Formula, Symmetry, Method, Volume-normalised absorption cross-section of a small spherical particle in water over 400–700 nm [μm²/μm³], Volume-normalised absorption cross-section of a small spherical particle in water over 700–1350 nm [μm²/μm³]
ZnY6Se3S2, No. 12, r2SCAN, 30, 10
Zr3RhZn2, P4/mmm, r2SCAN, 18, 4.3
ScCu2Al, Fm-3m, r2SCAN, 20, 5.7
In2S, No. 157, r2SCAN+rVV10, 14, 4.4
AlAgY, No. 12, r2SCAN, 25, 6.1
La3RhPt8, R-3m, r2SCAN, 13, 4.0
SnAcCa2N, No. 123, r2SCAN+rVV10, 9.9, 4.6
YbPtGa, Pnma, r2SCAN, 23, 4.8
ZrP2, P4/nmm, r2SCAN, 11, 5.2
PdHoLaTe3, No. 11, r2SCAN+rVV10, 9.3, 1.6
RbIrCdIn2, P4/mmm, r2SCAN, 10, 1.1
Pd8CuZn2, C2/m, r2SCAN, 18, 4.0
Pd9Cu3B5, P-62m, r2SCAN, 17, 4.2
AlMgSr2, No. 123, r2SCAN, 33, 7.5
BiHf2P, No. 194, r2SCAN, 12, 5.6
GaZnV2, No. 123, r2SCAN, 9.4, 4.0
Ca2Pt4Ga3, Cmce, r2SCAN, 21, 4.6
Ni8Si, No. 139, r2SCAN, 16, 3.6
ScYAs2, No. 123, r2SCAN, 13, 3.8
Pt12InSn3, P4/mmm, r2SCAN, 10, 2.1
Sn3Rh4MgSr2, No. 115, r2SCAN, 24, 5.8
GaTi3Hf3Sb2, No. 189, r2SCAN, 15, 4.4
Ag3PdSc10, No. 194, r2SCAN, 21, 5.0
YIr6Si4, P-6m2, r2SCAN, 11, 4.9